diamond cubic Si in Fd-3m, interstitial Zr, net spin 3 μB at charge +1 and 2 μB at charge 0 by HISS + one-dimensional multiphonon theory with HSE06 coupling (remark: the spin is unsure; from an extrapolated curve; other routes probably dominate; such values missed their lab check badly, and real capture can be far faster) -> direct multiphonon capture cross-section at 300 K (electron capture at charge +1) 7.4e-15 cm²
loss of one H atom from adsorbed CNH to the surface, forming CN* and H*, on Si-terminated Mo5Si3(110) by harmonic transition-state theory on optB88-vdW//rev-vdW-DF2 (remark: the same calculation in rev-vdW-DF2 missed its lab check on barriers) -> log10 of the forward rate constant in s⁻¹ (200 °C) 6.5, log10 of the forward rate constant in s⁻¹ (300 °C) 7.7, log10 of the forward rate constant in s⁻¹ (400 °C) 8.5, log10 of the backward rate constant in s⁻¹ (300 °C, per site at unit coverages) 2.5
organosilicate glass (SiCOH) with two methyl groups to three Si (modelled as Si27C18O45H54), one CO molecule, at one cell's bottleneck, centred 1.38 Å from the nearest atom of the undisturbed glass, closest contact O to H 2.39 Å by rev-vdW-DF2 on r²SCAN+rVV10 geometries (remark: not checked against measurements; the glass is a bond-switching model; one of the path's saddles is unconfirmed, so the barrier may be too low) -> barrier to permeation (highest point of the easiest path through the glass, relative to the free gas) 0.27 eV, barrier to diffusion (highest point of the easiest path through the glass, relative to the lowest site) 0.52 eV
amorphous Si3N4, surface groups: 4.3 NH2/nm² + 4.3 NH/nm², reaction [C6H5S]* + HfCl4 → Cl* + [C6H5S]HfCl3 at a full inhibitor layer of benzenethiol (bound by PhSH + NH2* → C6H5S* + NH3; 3.4 per nm²), less one molecule per cell,, 1.16 nm² periodic slab, gas held at 10 Pa by transition-state theory on rev-vdW-DF2//r²SCAN+rVV10 (remark: not checked against measurements; an unconfirmed saddle; its edge-sharing tetrahedra may be unusually reactive; one patch of a glass that a learned potential made; the slab has a lower form; with estimated vibrations) -> log10 of the rate constant of the reaction from the adsorbed state in s⁻¹ (250 °C) -4.4